DFT results

formula	space group	functional	magnetic moment [μB/atom]
CaFe$_2$SiN$_4$	Pmn2$_1$, no. 31	r²SCAN	0.0
La2SeS2	Pnma	r²SCAN+D4	0.0
La$_2$O(CN$_2$)$_2$	C2/c, no. 15	GGA-PBE	0.0
VPSe3	R-3	HSE06+D3	0.0